DFT results

We ran r2SCAN meta-GGA on a Ga atom (bonded to 4 O; 2.50 Å from the defect) at an O vacancy holding two H (charge 0; as two H on metals; the missing O was bonded to 3 Ga; nearest metals Ga at 1.7 Å, Ga at 1.9 Å, Ga at 2.0 Å, Ga at 3.2 Å and Zn at 3.2 Å) in amorphous Ga-Zn mixed oxide with a molar Ga-to-Zn ratio of 5:1 (remark: such values missed their lab check; a learned potential made the glass; includes a lasting rearrangement of the glass) and found that its ⁷¹Ga C_Q is 16.4 MHz and its EFG tensor asymmetry is 0.86. When a Ga atom (bonded to 4 O; 3.00 Å from the defect) at an O vacancy (charge 0; the missing O was bonded to 2 Ga and 1 Zn; nearest metals Ga at 1.5 Å, Ga at 1.6 Å, Zn at 2.7 Å, Ga at 3.0 Å and Ga at 3.5 Å) in a-InGaZnO (In:Ga:Zn = 1:4:1) is calculated with r2SCAN meta-GGA (remark: such values missed their lab check; a learned potential made the glass), the ⁷¹Ga C_Q is -12.6 MHz and the EFG tensor asymmetry is 0.43. When a Ga atom (with a share of the trapped electrons; neighbours O at 1.82, 1.90 and 2.01 Å; nearest metal Ga at 2.48 Å; 1.53 Å from the defect) at an O vacancy with one H 2.6 Å away (charge -1; as H on metal; the missing O was bonded to 4 Ga; the metals nearest to the vacant site are Ga at 1.5 Å, Ga at 1.8 Å, Ga at 2.3 Å, Ga at 2.3 Å and Ga at 3.3 Å) in amorphous Ga2O3 is calculated with r2SCAN meta-GGA (remark: such values missed their lab check; a learned potential made the glass; metals trap two of the electrons), the ⁷¹Ga C_Q is -31.8 MHz and the EFG tensor asymmetry is 0.39. When a Ga atom (bonded to 4 O; 2.99 Å from the defect) at an O vacancy (charge +2; the missing O was bonded to 2 Ga and 1 Zn; nearest metals Zn at 1.9 Å, Ga at 1.9 Å, Ga at 3.0 Å, Zn at 3.3 Å and Ga at 3.5 Å) in amorphous Ga-Zn oxide (Ga:Zn = 2:1) is calculated with LAK on r²SCAN geometries (remark: such values missed their lab check; a learned potential made the glass), the ⁷¹Ga C_Q is 16.3 MHz. When a Ga atom (bonded to 4 O; 3.41 Å from the defect) at an O vacancy holding one H (charge +1; as H on metal; the missing O was bonded to 1 In and 2 Zn; nearest metals Zn at 1.9 Å, Zn at 1.9 Å, In at 2.8 Å, Ga at 3.2 Å and Ga at 3.4 Å) in amorphous In-Ga-Zn oxide (In:Ga:Zn = 1:1:2) is calculated with r2SCAN meta-GGA (remark: such values missed their lab check; a learned potential made the glass), the ⁷¹Ga C_Q is -8.9 MHz and the EFG tensor asymmetry is 0.44. We ran HSE06 on r²SCAN geometries on a Ga atom (bonded to 4 O; 3.69 Å from the defect) at an O vacancy (charge 0; the missing O was bonded to 3 In; nearest metals In at 1.7 Å, In at 1.9 Å, In at 2.0 Å, In at 3.6 Å and Zn at 3.7 Å) in a-InGaZnO (In:Ga:Zn = 3:1:1) (remark: such values missed their lab check; a learned potential made the glass; the sign means little, as η is near 1) and found that its ⁷¹Ga C_Q is 23.6 MHz. We ran LAK on r²SCAN geometries on a Ga atom (bonded to 6 O at 1.92 to 2.05 Å) in amorphous In-Ga oxide (In:Ga = 3:1) (defect-free, quenched sample 6) (remark: such values missed their lab check; a learned potential made the glass) and found that its ⁷¹Ga C_Q is 12.4 MHz. When a Ga atom (bonded to 4 O; 3.17 Å from the defect) at interstitial H (charge -1; as a hydroxyl; nearest metals Zn at 2.4 Å, Zn at 2.5 Å, Ga at 2.6 Å, Zn at 2.7 Å and Ga at 3.2 Å) in amorphous Ga-Zn mixed oxide with a molar Ga-to-Zn ratio of 1:2 is calculated with LAK on r²SCAN geometries (remark: such values missed their lab check; a learned potential made the glass; the structure isn't a minimum in HSE06; metals trap two of the electrons, and in HSE06 such forms are almost never as stable as charge +1; includes a lasting rearrangement of the glass), the ⁷¹Ga C_Q is 9.3 MHz. We ran LAK on r²SCAN geometries on a Ga atom (bonded to 5 O; 3.44 Å from the defect) at interstitial H (charge +1; as a hydroxyl; nearest metals Zn at 2.5 Å, In at 2.7 Å, Zn at 2.7 Å, In at 2.8 Å and Ga at 3.1 Å) in a-InGaZnO (In:Ga:Zn = 2:3:1) (remark: such values missed their lab check; a learned potential made the glass; includes a lasting rearrangement of the glass; the sign means little, as η is near 1) and found that its ⁷¹Ga C_Q is -17.2 MHz. When a Ga atom (bonded to 4 O; 3.35 Å from the defect) at interstitial H (charge -1; as a hydroxyl; nearest metals Ga at 2.6 Å, In at 2.7 Å, Ga at 2.8 Å, Ga at 2.9 Å and Ga at 3.2 Å) in amorphous In-Ga oxide (In:Ga = 1:5) is calculated with HSE06 on r²SCAN geometries (remark: such values missed their lab check; a learned potential made the glass; metals trap two of the electrons, and in HSE06 such forms are almost never as stable as charge +1; includes a lasting rearrangement of the glass; the sign means little, as η is near 1), the ⁷¹Ga C_Q is 15.6 MHz. When a Ga atom (bonded to 4 O; 3.92 Å from the defect) at an O vacancy (charge 0; the missing O was bonded to 4 Zn; nearest metals Zn at 1.6 Å, Zn at 1.8 Å, Zn at 1.8 Å, Zn at 2.9 Å and Zn at 3.1 Å) in a-InGaZnO (In:Ga:Zn = 1:3:6) is calculated with HSE06 on r²SCAN geometries (remark: such values missed their lab check; a learned potential made the glass; the sign means little, as η is near 1), the ⁷¹Ga C_Q is -9.9 MHz. When a Ga atom (bonded to 4 O; to 5 O without the defect; 2.21 Å from the defect) at an O vacancy (charge 0; the missing O was bonded to 1 Ga and 3 Zn; nearest metals Zn at 1.4 Å, Zn at 1.8 Å, Zn at 2.1 Å, Ga at 2.2 Å and Ga at 3.5 Å) in amorphous Ga-Zn mixed oxide with a molar Ga-to-Zn ratio of 1:1 is calculated with LAK on r²SCAN geometries (remark: such values missed their lab check; a learned potential made the glass), the ⁷¹Ga C_Q is 30.6 MHz. We ran HSE06 on r²SCAN geometries on a Ga atom (bonded to 4 O; to 5 O without the defect; 2.71 Å from the defect) at an O vacancy (charge 0; the missing O was bonded to 1 In and 2 Ga; nearest metals In at 1.8 Å, Ga at 1.8 Å, Ga at 2.7 Å, Ga at 3.0 Å and In at 3.6 Å) in amorphous In-Ga mixed oxide with a molar In-to-Ga ratio of 2:1 (remark: such values missed their lab check; a learned potential made the glass; the structure isn't a minimum in HSE06; it may ionize in a larger cell) and found that its ⁷¹Ga C_Q is -32.0 MHz. We ran LAK on r²SCAN geometries on a Ga atom (bonded to 4 O; 2.46 Å from the defect) at an O vacancy holding two H (charge +2; as one H on metal and a hydroxyl; the missing O was bonded to 2 Ga and 1 Zn; nearest metals Ga at 1.6 Å, Zn at 2.7 Å, Ga at 2.8 Å, Ga at 2.8 Å and Ga at 3.1 Å) in a-InGaZnO (In:Ga:Zn = 1:2:1) (remark: such values missed their lab check; a learned potential made the glass; the sign means little, as η is near 1) and found that its ⁷¹Ga C_Q is -21.8 MHz. We ran HSE06 on r²SCAN geometries on a Ga atom (bonded to 4 O; 3.51 Å from the defect) at an O vacancy with one H 2.3 Å away (charge -1; as H on metal; the missing O was bonded to 2 In and 2 Zn; the metals nearest to the vacant site are Zn at 1.6 Å, In at 1.8 Å, Zn at 1.9 Å, In at 2.3 Å and Ga at 3.4 Å) in a-InGaZnO4 obtained at a quenching rate of 270 K ps⁻¹ (remark: such values missed their lab check; a learned potential made the glass; it may ionize in a larger cell; metals trap two of the electrons, and in HSE06 such forms are almost never as stable as charge +1; the sign means little, as η is near 1) and found that its ⁷¹Ga C_Q is -8.1 MHz. We ran r²SCAN with semicore states on a Ga atom (bonded to 4 O at 1.84 to 1.89 Å) in amorphous In-Ga-Zn oxide (In:Ga:Zn = 3:2:1) (defect-free, quenched sample 5) (remark: such values missed their lab check; a learned potential made the glass) and found that its ⁷¹Ga C_Q is 7.9 MHz.